Calculated properties

We ran r2SCAN+rVV10 on oxygen-deficient Al-doped rutile TiO₂ (2 Ti-site Al and 1 O vacancy in 16 f.u.) (lowest arrangement found, stress-free) (remark: not checked against measurements) and found that its energy relative to 0.875 rutile TiO2 + 0.063 corundum Al2O3 is 97.3 meV per formula unit.